compound	space group	system	method	result
monoclinic Pd2HfO5	Pm	-	r2SCAN	ΔE_f -1.68 eV per atom
monoclinic In3AsS6	C2/c	-	r2SCAN+rVV10	density 4.28 g cm⁻³; decomposition energy (negative if stable) 26 meV/atom; E_coh 3.54 eV per atom
cubic CsAg	Fm-3m	-	r2SCAN	ΔE_f 0.17 eV per atom
Sc2Ga3N5	P63/mmc	-	r2SCAN	total magnetic moment per atom 0.00 μB/atom
tetragonal Cr2ZnGe	P4/mmm	-	r2SCAN	maximum atomic magnetic moment μ_max 3.41 μB; J_s 0.00 T; absolute DOS spin polarization at E_F 0.00 %; lowest energy among non-FM spin configurations, referenced to FM -260 meV per magnetic atom
orthorhombic SiTeI2	Pna2_1	-	r2SCAN	bulk elastic modulus 5 GPa
tetragonal LaHf4Mo2	P4/nmm	-	r2SCAN	V/N 21.9 A^3/atom
cubic V2MoIn	Fm-3m	(210) slab	r2SCAN	work function φ 4.04 eV